DFT results

cubic diindium trioxide, O monovacancy, charge +2 by DFT-r2SCAN => Bader charge on a single In atom at 2.3 Å from the defect centre 1.84 e, average net Bader charge of 2 indium atoms at a distance of 2.4 Å from the defect centre 1.87 e, Bader charge on a single In atom at 2.5 Å from the defect centre 1.86 e, average net Bader charge of 2 oxygen atoms at a distance of 2.6 Å from the defect centre -1.27 e, average net Bader charge of 2 oxygen atoms at a distance of 2.7 Å from the defect centre -1.27 e, Bader charge on a single O atom at 2.8 Å from the defect centre -1.28 e
clean (110) surface of InP, surface In atom (bonded to 3 P, and to N of the adsorbate; 0.1 Å below the adsorbate-free surface's top heavy atom) beside the adsorbed product of the step SiMe3(NMe2) → SiMe3* + NMe2*, coverage 0.68 per nm² by r2SCAN on r2SCAN+rVV10 geometries (remark: the product may have lower forms) => ground-state partial charge on In from Bader analysis 1.12 e, atoms-in-molecules (AIM) charge on In with the core vacancy present and its charge counted 1.31 e
CuAu-I ordered In0.5Ga0.5As (space group P-4m2, tetragonal), arsenic–gallium divacancy (V_As–V_Ga), In and Ga in alternate (001) planes (the real alloy is mostly random), charge -2 by DFT-r2SCAN (remark: the vacancy's electrons may be shared out unevenly) => average net Bader charge of 2 indium atoms at a distance of 4.2 Å from the defect centre 0.67 e, average net Bader charge of 2 arsenic atoms at a distance of 4.3 Å from the defect centre -0.69 e, average net Bader charge of 2 indium atoms at a distance of 4.3 Å from the defect centre 0.67 e, average net Bader charge of 2 indium atoms at a distance of 5.1 Å from the defect centre 0.68 e, Bader charge on a single Ga atom at 5.2 Å from the defect centre 0.65 e